Simulation summary

a-GaZnO (Ga:Zn = 1:5), Zn atom (bonded to 4 O; 3.63 Å from the defect) at an O vacancy holding one H (charge -1; as H on metal; the missing O was bonded to 4 Zn; nearest metals Zn at 1.6 Å, Zn at 1.7 Å, Zn at 1.7 Å, Zn at 2.2 Å and Zn at 3.5 Å) | HSE06 on r2SCAN geometries (remark: such values missed their lab check; a learned potential made the glass; metals trap two of the electrons, and in HSE06 such forms are almost never as stable as charge +1) | ⁶⁷Zn quadrupolar coupling constant C_Q 27.1 MHz
amorphous In-Zn oxide (In:Zn = 1:5), Zn atom (bonded to 5 O at 2.00 to 2.17 Å), defect-free, quenched sample 3 | LAK on r2SCAN geometries (remark: such values missed their lab check; a learned potential made the glass) | ⁶⁷Zn quadrupolar coupling constant C_Q 19.2 MHz
a-InZnO (In:Zn = 1:2), Zn atom (bonded to 4 O; 3.86 Å from the defect) at an O vacancy (charge 0; the missing O was bonded to 3 Zn; nearest metals Zn at 1.5 Å, Zn at 1.7 Å, Zn at 1.7 Å, Zn at 2.9 Å and Zn at 3.2 Å) | HSE06 on r2SCAN geometries (remark: such values missed their lab check; a learned potential made the glass) | ⁶⁷Zn quadrupolar coupling constant C_Q 16.0 MHz
amorphous oxide with a metal composition of In:Ga:Zn = 1:4:1, Zn atom (bonded to 4 O; to 5 O without the defect; 2.42 Å from the defect) at an O vacancy (charge +2; the missing O was bonded to 2 Ga and 2 Zn; nearest metals Ga at 2.0 Å, Zn at 2.4 Å, Ga at 2.8 Å, Zn at 2.9 Å and Zn at 3.3 Å) | r2SCAN (remark: such values missed their lab check; a learned potential made the glass) | ⁶⁷Zn quadrupolar coupling constant C_Q -17.4 MHz | electric-field-gradient (EFG) asymmetry η 0.10
a-InZnO (In:Zn = 1:3), Zn atom (bonded to 4 O; 3.68 Å from the defect) at an O vacancy (charge +2; the missing O was bonded to 2 In and 2 Zn; nearest metals In at 2.4 Å, In at 2.5 Å, Zn at 2.5 Å, Zn at 2.9 Å and Zn at 2.9 Å) | HSE06 on r2SCAN geometries (remark: such values missed their lab check; a learned potential made the glass; the sign means little, as η is near 1) | ⁶⁷Zn quadrupolar coupling constant C_Q 10.8 MHz
amorphous oxide with a metal composition of In:Ga:Zn = 2:1:3, Zn atom (bonded to 4 O at 1.87 to 2.04 Å) (the lower in coupling of 2 such), defect-free, quenched sample 7 | LAK on r2SCAN geometries (remark: such values missed their lab check; a learned potential made the glass) | ⁶⁷Zn quadrupolar coupling constant C_Q -27.0 MHz
amorphous oxide with a metal composition of In:Ga:Zn = 1:3:6, Zn atom (bonded to 3 O and 1 H; to 4 O without the defect; 1.72 Å from the defect) at an O vacancy holding two H (charge +2; as one H on metal and a hydroxyl; the missing O was bonded to 1 Ga and 3 Zn; nearest metals Ga at 1.6 Å, Zn at 2.1 Å, Zn at 2.1 Å, Zn at 2.6 Å and In at 3.4 Å) | LAK on r2SCAN geometries (remark: such values missed their lab check; a learned potential made the glass) | ⁶⁷Zn quadrupolar coupling constant C_Q -24.0 MHz
amorphous oxide with a metal composition of In:Ga:Zn = 1:2:1, Zn atom (bonded to 4 O; 2.09 Å from the defect) at an O vacancy (charge +2; the missing O was bonded to 1 In, 1 Ga and 1 Zn; nearest metals Ga at 1.9 Å, Zn at 2.1 Å, In at 3.0 Å, In at 3.1 Å and In at 3.4 Å) | HSE06 on r2SCAN geometries (remark: such values missed their lab check; a learned potential made the glass; the structure isn't a minimum in HSE06; includes a lasting rearrangement of the glass) | ⁶⁷Zn quadrupolar coupling constant C_Q 34.4 MHz
a-GaZnO (Ga:Zn = 1:1), Zn atom (bonded to 4 O; 2.64 Å from the defect) at interstitial H (charge +1; as a hydroxyl; nearest metals Zn at 2.3 Å, Ga at 2.6 Å, Ga at 2.6 Å, Zn at 2.6 Å and Zn at 2.7 Å) | HSE06 on r2SCAN geometries (remark: such values missed their lab check; a learned potential made the glass) | ⁶⁷Zn quadrupolar coupling constant C_Q 26.3 MHz
amorphous oxide with a metal composition of In:Ga:Zn = 2:1:2, Zn atom (bonded to 4 O at 1.85 to 2.08 Å), defect-free, quenched sample 5 | LAK on r2SCAN geometries (remark: such values missed their lab check; a learned potential made the glass) | ⁶⁷Zn quadrupolar coupling constant C_Q -30.3 MHz
a-GaZnO (Ga:Zn = 2:1), Zn atom (bonded to 4 O; to 3 O without the defect; 3.70 Å from the defect) at an O vacancy holding one H (charge -1; as H on metal; the missing O was bonded to 2 Ga and 1 Zn; nearest metals Ga at 1.8 Å, Ga at 1.9 Å, Ga at 3.1 Å, Ga at 3.1 Å and Zn at 3.3 Å) | r2SCAN (remark: such values missed their lab check; a learned potential made the glass; metals trap two of the electrons) | ⁶⁷Zn quadrupolar coupling constant C_Q 8.4 MHz | electric-field-gradient (EFG) asymmetry η 0.71
a-InZnO (In:Zn = 2:1), Zn atom (bonded to 4 O; 2.67 Å from the defect) at an O vacancy holding one H (charge +1; as H on metal; the missing O was bonded to 3 In and 1 Zn; nearest metals In at 2.1 Å, In at 2.2 Å, In at 2.5 Å, Zn at 2.7 Å and In at 3.6 Å) | r2SCAN (remark: such values missed their lab check; a learned potential made the glass; includes a lasting rearrangement of the glass) | ⁶⁷Zn quadrupolar coupling constant C_Q 34.8 MHz | electric-field-gradient (EFG) asymmetry η 0.68
amorphous oxide with a metal composition of In:Ga:Zn = 10:1:1, Zn atom (bonded to 4 O at 1.91 to 2.05 Å), defect-free, quenched sample 6 | r2SCAN with semicore states (remark: such values missed their lab check; a learned potential made the glass) | ⁶⁷Zn quadrupolar coupling constant C_Q 26.7 MHz
amorphous oxide with a metal composition of In:Ga:Zn = 1:1:2, Zn atom (bonded to 4 O; 2.59 Å from the defect) at interstitial H (charge -1; as a hydroxyl; nearest metals Zn at 2.5 Å, Zn at 2.6 Å, Ga at 2.7 Å, In at 2.9 Å and Zn at 3.0 Å) | r2SCAN (remark: such values missed their lab check; a learned potential made the glass; metals trap two of the electrons, and in HSE06 such forms are almost never as stable as charge +1; includes a lasting rearrangement of the glass) | ⁶⁷Zn quadrupolar coupling constant C_Q 10.9 MHz | electric-field-gradient (EFG) asymmetry η 0.40
amorphous oxide with a metal composition of In:Ga:Zn = 3:2:1, Zn atom (bonded to 4 O; 2.55 Å from the defect) at interstitial H (charge +1; as a hydroxyl; nearest metals In at 2.5 Å, Zn at 2.5 Å, Zn at 2.8 Å, In at 2.9 Å and In at 3.0 Å) | HSE06 on r2SCAN geometries (remark: such values missed their lab check; a learned potential made the glass) | ⁶⁷Zn quadrupolar coupling constant C_Q 17.8 MHz
amorphous oxide with a metal composition of In:Ga:Zn = 1:1:4, Zn atom (bonded to 4 O; 3.18 Å from the defect) at an O vacancy holding one H (charge -1; as H on metal; the missing O was bonded to 1 Ga and 2 Zn; nearest metals Zn at 1.4 Å, Ga at 1.8 Å, Zn at 2.0 Å, Zn at 3.4 Å and In at 3.6 Å) | LAK on r2SCAN geometries (remark: such values missed their lab check; a learned potential made the glass; it may ionize in a larger cell; metals trap two of the electrons, and in HSE06 such forms are almost never as stable as charge +1) | ⁶⁷Zn quadrupolar coupling constant C_Q -12.8 MHz
amorphous oxide with a metal composition of In:Ga:Zn = 5:1:3, Zn atom (bonded to 4 O; 2.53 Å from the defect) at an O vacancy holding two H (charge +2; as one H on metal and a hydroxyl; the missing O was bonded to 2 In, 1 Ga and 1 Zn; nearest metals In at 2.2 Å, Zn at 2.2 Å, In at 2.3 Å, Ga at 2.3 Å and In at 3.4 Å) | r2SCAN (remark: such values missed their lab check; a learned potential made the glass) | ⁶⁷Zn quadrupolar coupling constant C_Q 24.9 MHz | electric-field-gradient (EFG) asymmetry η 0.73
a-GaZnO (Ga:Zn = 1:2), Zn atom (bonded to 4 O; 3.13 Å from the defect) at an O vacancy holding two H (charge +2; as one H on metal and a hydroxyl; the missing O was bonded to 1 Ga and 3 Zn; nearest metals Zn at 1.7 Å, Zn at 2.0 Å, Zn at 2.9 Å, Ga at 3.0 Å and Zn at 3.1 Å) | r2SCAN (remark: such values missed their lab check; a learned potential made the glass; includes a lasting rearrangement of the glass) | ⁶⁷Zn quadrupolar coupling constant C_Q -35.7 MHz | electric-field-gradient (EFG) asymmetry η 0.83
amorphous In-Ga-Zn oxide (In:Ga:Zn = 1:3:2), Zn atom (bonded to 4 O; to 5 O without the defect; 3.29 Å from the defect) at an O vacancy holding one H (charge +1; as H on metal; the missing O was bonded to 2 Ga and 1 Zn; nearest metals Ga at 1.8 Å, Zn at 2.0 Å, Ga at 2.8 Å, Zn at 3.3 Å and Ga at 3.5 Å) | HSE06 on r2SCAN geometries (remark: such values missed their lab check; a learned potential made the glass; includes a lasting rearrangement of the glass) | ⁶⁷Zn quadrupolar coupling constant C_Q -42.9 MHz
a-InZnO (In:Zn = 1:1), Zn atom (bonded to 4 O; 3.32 Å from the defect) at interstitial H (charge -1; as H on metal; nearest metals Zn at 1.7 Å, In at 1.9 Å, Zn at 2.9 Å, Zn at 3.3 Å and Zn at 3.4 Å) | LAK on r2SCAN geometries (remark: such values missed their lab check; a learned potential made the glass; usually not the lowest form at this charge; includes a lasting rearrangement of the glass) | ⁶⁷Zn quadrupolar coupling constant C_Q -18.0 MHz
amorphous oxide with a metal composition of In:Ga:Zn = 5:1:6, Zn atom (neighbours O at 1.94, 2.01 and 2.10 Å; H at 1.58 Å; nearest metal Zn at 2.73 Å; 1.58 Å from the defect) at interstitial H (charge -1; as H on metal; nearest metals Zn at 1.6 Å, In at 2.6 Å, Zn at 2.7 Å, Ga at 3.1 Å and Zn at 3.1 Å) | r2SCAN (remark: such values missed their lab check; a learned potential made the glass; usually not the lowest form at this charge; includes a lasting rearrangement of the glass) | ⁶⁷Zn quadrupolar coupling constant C_Q -23.4 MHz | electric-field-gradient (EFG) asymmetry η 0.80
amorphous oxide with a metal composition of In:Ga:Zn = 2:3:1, Zn atom (bonded to 4 O; 2.56 Å from the defect) at interstitial H (charge -1; as H on metal; nearest metals Ga at 1.9 Å, Ga at 2.0 Å, In at 2.0 Å, Zn at 2.6 Å and In at 3.3 Å) | r2SCAN (remark: such values missed their lab check; a learned potential made the glass; usually not the lowest form at this charge) | ⁶⁷Zn quadrupolar coupling constant C_Q 23.1 MHz | electric-field-gradient (EFG) asymmetry η 0.60
amorphous oxide with a metal composition of In:Ga:Zn = 4:1:1, Zn atom (bonded to 5 O at 2.03 to 2.15 Å), defect-free, quenched sample 7 | r2SCAN with semicore states (remark: such values missed their lab check; a learned potential made the glass) | ⁶⁷Zn quadrupolar coupling constant C_Q -19.0 MHz